Computed values

When layered hexagonal (held flat) AlN with Sc on 8.33% of the cation sites (clamped to the wurtzite phase's (0001) plane at +1% biaxial strain, one quasi-random Al44Sc4N48 cell) is calculated with r2SCAN+rVV10, the average AIM (Bader) charge of Al is 2.53 e, the average AIM (Bader) charge of Sc is 1.85 e and the average AIM (Bader) charge of N is -2.47 e.
When a freestanding HfO$_2$ membrane with (101) faces and 3 cation layers, derived from the tetragonal P42/nmc polymorph (indexed with a = 3.6 Å, b = 3.6 Å, c = 5.2 Å, no adsorbates) is calculated with r2SCAN+rVV10 (remark: not checked against measurements), the surface stress f$_{xx}$ (x along the 7.13 Å cell edge, tensile > 0) is 6.19 N/m, the diagonal component of the surface stress tensor perpendicular to the 7.13 Å lattice vector (tension taken as positive) is 5.33 N/m and the absolute value of the shear surface stress τ$_{xy}$ with x parallel to the 7.13 Å lattice vector is 0.00 N/m.
We ran hybrid DFT (HSE06) on Yb-doped, O-deficient tetragonal Hf$_{0.5}$Zr$_{0.5}$O$_2$ (P42/nmc) with Yb on 18.8% of cation sites and compensating vacancies on 4.69% of O sites (no applied stress, one SQS realization with cell contents Hf$_{13}$Zr$_{13}$Yb$_6$O$_{61}$) (remark: not checked against measurements; the tetragonal cell is distorted, and is tetragonal only on average; nearer to cubic than to tetragonal; 4f levels left out) and found that its theoretical band gap E$_g$ (counting any defect levels) is 5.5 eV.
We ran ωB97M-V//ωB97X-D3(BJ) on the protolytic cleavage of a ligand from TiI₄ by CH₃CH(CH₃)OH yielding Ti(CH₃CH(CH₃)O)I3 and HI in the gas phase and found that its Eckart tunneling correction factor for the highest transition state at 100 °C is 1.7, its Eckart tunneling correction factor for the highest transition state at 200 °C is 1.4, its Eckart tunneling correction factor for the highest transition state at 300 °C is 1.3 and its Eckart tunneling correction factor for the highest transition state at 400 °C is 1.2.
We ran transition-state theory on optB88-vdW//r2SCAN+rVV10 on tricarbonyl(trimethylenemethane)ruthenium adsorbed on a full inhibitor layer of iodoethane (bound by EtI → C2H4* + I* + ½ H2; 2.5 per nm²), less one molecule per cell, on bare Ru(0001) slab (simulation cell cross-section 1.57 nm²) (remark: not checked against measurements; the inhibitors move aside, over an unknown barrier; with estimated vibrations) and found that its Arrhenius activation energy of molecular desorption at 250 °C is 2.74 eV, its lg(k$_{des}$/s⁻¹), molecular desorption, T = 150 °C is -14.5, its lg(k$_{des}$/s⁻¹), molecular desorption, T = 250 °C is -8.2 and its lg(k$_{des}$/s⁻¹), molecular desorption, T = 350 °C is -4.0.
When a surface O atom (bonded to 3 Mo, and to Ru of the adsorbate; 0.1 Å above the adsorbate-free surface's top heavy atom) beside reacted tricarbonyl(2,3-dimethylbutadiene)ruthenium (split into C8H10O2Ru (on Mo and O) and CO (on Mo)) on O(2×1)/Mo(110) with threefold-hollow adsorption at θ_O = 0.5 (at a coverage of 0.89/nm²) is calculated with r2SCAN ΔSCF on r2SCAN+rVV10 geometries (remark: its lab check passed, but had no case like this; other products may be lower), the binding energy of the O 1s photoemission line (zero at the Fermi level, calibrated using one measured line) is 530.44 eV.
We ran RPBE on cubic LiIrIn$_2$ [No. 225] (remark: not checked against measurements) and found that its ballistic conductance per unit area across the (001) plane is 0.757 ×10¹⁵ S/m², its ballistic conductance per unit area across the (110) plane is 0.729 ×10¹⁵ S/m², its ballistic conductance per unit area across the (111) plane is 0.742 ×10¹⁵ S/m² and its orientation-averaged ballistic conductance per unit area is 0.742 ×10¹⁵ S/m².
We ran PBEsol ΔSCF on r2SCAN+rVV10 geometries on a surface O atom (bonded to H and Si, and to Al of the adsorbate; donating an H bond to Cl; level with the adsorbate-free surface's top heavy atom) beside the adsorbed product of the step Al-O-H* + HfCl4 → Al-O-HfCl3* + HCl (earlier: AlMe3 monomer binds at O-H and loses Me as CH4, then H2O replaces the grafted group's Me with OH, releasing CH4 (twice)) on α-cristobalite SiO$_2$ (101) with silanol number α$_{OH}$ = 4.9 nm⁻² (single silanols) (at a coverage of 0.61/nm²) (remark: its lab check passed, but had no case like this; the product may have lower forms) and found that its O 1s core-electron binding energy (CEBE) from the adsorbate-free substrate's vacuum level on a scale anchored to one measured line is 539.57 eV and its O 1s binding energy shift relative to the substrate peak is 1.63 eV.
When the reaction Si-N + HCl → Si-Cl + H-N of one molecule with one Si-N bond in hydrogenated amorphous silicon carbon nitride (SiCN:H) with 39 at.% H (model composition Si$_{36}$N$_{22}$C$_{28}$H$_{54}$) (one typical site, r(Si–N) = 1.77 Å, CN of attacked Si = 3 N + 1 C, CN of leaving N = 3 Si, θ(Si–N–Si) = 118°, 122° from the reacting bond) is calculated with PBE0-D3(BJ) on r2SCAN+rVV10 geometries (remark: the glass is a bond-switching model), the theoretical electronic gap of the cell at k = 0 before the gas molecule enters is 5.49 eV and the theoretical Γ-point band gap of the product supercell is 5.67 eV.
We ran PBE0-D3(BJ)/SMD//B3LYP-D4 on the aqueous cleavage of the B-O bond of B(OH)2-OSi(OH)3 (a cluster model of borosilicate glass) by water (helped by acetic acid) (associative attack at 1 molar etchant, with 3 more water molecules included explicitly) (remark: this method missed its lab check) and found that its free energy of the pre-reaction complex with respect to the isolated reactants at 25 °C is 3.3 kJ mol⁻¹, its G(TS1) − G(separated reactants) for B–O formation at 25 °C is 41.4 kJ mol⁻¹, its relative Gibbs energy of intermediate 1 (adduct, 25 °C, separated reactants = 0) is 23.5 kJ mol⁻¹, its Gibbs energy ΔG of the 2nd intermediate (addition complex) relative to the infinitely separated reactants at 25 °C is 41.5 kJ mol⁻¹, its relative Gibbs energy of TS3 (B-O scission, 25 °C, separated reactants = 0) is 43.6 kJ mol⁻¹ and its Gibbs free energy of the product complex relative to the separated reactants at 25 °C is 6.8 kJ mol⁻¹.
When an O atom (neighbours Ga at 1.83 Å (which has 4 O), Zn at 1.94 Å (4 O), In at 2.10 Å (5 O); 3.05 Å from the defect) at an O vacancy (charge +2; the missing O was bonded to 1 In, 2 Ga and 1 Zn; nearest metals Ga at 2.1 Å, Ga at 2.2 Å, In at 2.7 Å, Ga at 3.0 Å and Zn at 3.1 Å) in amorphous multicomponent oxide with In, Ga and Zn cations in a mole ratio of 2:1:1 (broadened by 1 eV, energy scale aligned to the experimental peak of ZnO) is calculated with r2SCAN with half a core hole (remark: not checked against measurements; a learned potential made the glass; includes a lasting rearrangement of the glass), the O K-edge σ$_{abs}$ at peak 1 of 4 is 0.92 Mb, the X-ray absorption cross-section σ at the 2nd of 4 O K-edge peaks is 0.90 Mb, the O K-edge XANES intensity at the top of peak 3 of 4 (as a cross section) is 1.16 Mb and the O K-edge absorption cross section at the 4th of 4 peaks is 0.44 Mb.
When an O atom (bonded to 1 In and 3 Zn at 1.91 to 2.15 Å) in amorphous multicomponent oxide with In, Ga and Zn cations in a mole ratio of 1:1:4 (defect-free quenched configuration #1) is calculated with LAK on r2SCAN geometries (remark: such values missed their lab check; a learned potential made the glass), the ¹⁷O NMR quadrupolar coupling parameter C_Q is 2.64 MHz.